1. TiN (space group Fm-3m), (553) surface, unreconstructed, vicinal to N-ended (111), lowest-energy edge termination in PBEsol at midway chemical potentials, whose least coordinated atom is N with 3 neighbours, with 0.67 fewer N atoms per period than the crystal and its terraces would have: r2SCAN+rVV10 on rescaled PBEsol geometries (remark: not checked against measurements) work function 5.34 eV; vs measured: TiN (Fm-3m): work function = 3.74 eV
2. Mg-substituted wurtzite BeO (4.17% cation-site substitution), stress-free, one quasi-random Be46Mg2O48 cell: GGA-PBEsol (remark: not checked against measurements) κ_⊥ (static, perpendicular to c, fixed strain) 7.02, static dielectric constant along c at fixed strain 7.88, in-plane optical dielectric constant (perpendicular to c) 3.12, high-frequency dielectric constant parallel to the c axis 3.19